| Compound | Symmetry | Functional | Bulk modulus B [GPa] |
|---|---|---|---|
| Ti₂ZrHfN₄ | I-4m2, tetragonal | r²SCAN | 275 |